First-principles data

DFT-PBEsol run on ordered In0.5Al0.5Sb in R3m, No. 160, (11-20) surface plane, slab thickness = 4.5 Å finished: VBM depth below vacuum = 5.00 eV
MACE-MPA-0 (machine-learned potential) run on Sr6HfO8 in Fm-3m, No. 225 finished: compression modulus = 82 GPa
rSCAN run on pyrite-type MgO2, Br_O, 1 out of 32 (remark: doubtful: it includes the strain energy of another functional's geometry) finished: substitutional energy = 3.96 eV
HSE03 run on C54 RuAl2 finished: computed Eg (direct) = 1.565 eV